{"compound": "MoPt4", "space_group": "I4/m", "system": "under biaxial strain of +0.5% in the (001) plane", "method": "MEAM (force field)", "softest optical mode frequency at q = 0 (negative if unstable) [cm^-1]": 104.1}
{"compound": "KP3", "space_group": "I4/mcm", "system": "on the lattice of RbP3", "method": "r2SCAN meta-GGA", "softest optical mode frequency at q = 0 (negative if unstable) [cm^-1]": 35.02, "one-third of the trace of the high-frequency dielectric tensor": 4.538, "mean long-wavelength refractive index": 2.130}
{"compound": "FrAgS", "space_group": "Cmcm", "method": "DFT (PBEsol)", "softest optical mode frequency at q = 0 (negative if unstable) [cm^-1]": 25.09, "one-third of the trace of the high-frequency dielectric tensor": 4.348, "mean long-wavelength refractive index": 2.085}
{"compound": "rocksalt GaTe", "system": "under biaxial strain of +1.5% in the (001) plane", "method": "PET-MAD-S 1.6 (machine-learned potential)", "softest optical mode frequency at q = 0 (negative if unstable) [cm^-1]": 32.13}
{"compound": "hexagonal La2O3", "space_group": "P-3m1", "system": "+2% uniaxial strain along [1-100]", "method": "r2SCAN meta-GGA", "softest optical mode frequency at q = 0 (negative if unstable) [cm^-1]": 101.0, "κl,avg (300 K) [W/mK]": 3.624, "lattice thermal conductivity perpendicular to the c axis at 300 K [W/mK]": 3.697, "lattice thermal conductivity κL along c at 300 K [W/mK]": 3.478, "Tr(κL)/3 at 300 K with zero isotopic mass variance [W/mK]": 3.625}
{"compound": "AgSnGaF6", "space_group": "P3", "method": "r2SCAN+rVV10", "softest optical mode frequency at q = 0 (negative if unstable) [cm^-1]": 70.13}
{"compound": "Ag3PS4", "space_group": "P-43m", "method": "HSE06 hybrid DFT", "softest optical mode frequency at q = 0 (negative if unstable) [cm^-1]": 18.65}
{"compound": "AlSiTe3", "space_group": "P-31m", "system": "fixed InSiTe3 cell", "method": "rVV10", "softest optical mode frequency at q = 0 (negative if unstable) [cm^-1]": 54.17}